We ran PBEsol on SrPt2In2 [P2_1/m] and found that its volume per atom is 23.0 Å³/atom. We ran PBEsol on a neutral missing yttrium atom in YV2Al4 [I4/mmm] (28-atom simulation cell, with respect to the elemental phases) and found that its formation energy E_f is 2.59 eV. When the (110) Ba2YMoO6 surface [Fm-3m] (8.8 Å thick layer) is calculated with HSE06, the computed band-gap energy is 0.00 eV. When a neutral Sc-on-Zn antisite in ScZn2Ga [P4/mmm] (32-atom cell, from the pure elements) is calculated with HSE06 (remark: doubtful: it includes the strain energy of another functional's geometry), the formation energy E_f is 0.30 eV.